Within HSE06, Ba2PuS6 in P4_2/nmc is found to have a computed smallest direct band-gap energy E_g,dir of 1.64 eV.
Within r2SCAN, Sc2TeSe in P6_3/mmc is found to have an interband contribution to ε_2 at 3 eV of 3.8 and an interband contribution to ε_2 at 5 eV of 7.1.
Hf3TiZn2 in P4/mmm was studied in r2SCAN, where its hafnium 5d density of states at the Fermi energy per eV per hafnium atom equals 0.74, its titanium 3d density of states at the Fermi energy per eV per titanium atom equals 0.81 and its zinc 3d density of states at the Fermi energy per eV per zinc atom equals 0.013.
C14 TaFe2 was studied in r2SCAN, where its ħω_p (intraband, unscreened) equals 2.98 eV, its lowest plasmon energy equals 20.92 eV, its solar energy absorption of an opaque layer equals 39 %, its light transmittance τ_v of a 10 nm layer equals 13 %, its hyperbolic bandwidth equals 0.00 eV and its mean imaginary part of the interband dielectric function from 800 to 2500 nm equals 44.
Within r²SCAN+U+rVV10, RbK2TiCl6 in P1 is found to have a mean Bader effective charge Q_B of Rb of 0.86 e, a mean Bader effective charge Q_B of K of 0.88 e, a mean Bader effective charge Q_B of Ti of 1.95 e and a mean Bader effective charge Q_B of Cl of -0.76 e.
ScNi5 in F-43m was studied in r2SCAN, where its shear modulus of elasticity equals 86.9 GPa, its Young's modulus E equals 224 GPa, its Poisson's coefficient ν equals 0.29, its calculated density equals 7.69 g/cm³, its bulk modulus equals 175 GPa and its A^U equals 0.06.
Within r²SCAN+U, CoSbO4 in Cmmm is found to have a nearest-neighbour bond length d(Co–O) of 1.90 Å and a nearest-neighbour bond length d(Sb–O) of 1.96 Å.
BaPdZn in P213 was studied in r2SCAN, where its R(450 nm) equals 48 %, its R(550 nm) equals 49 %, its R(633 nm) equals 55 % and its R(650 nm) equals 56 %.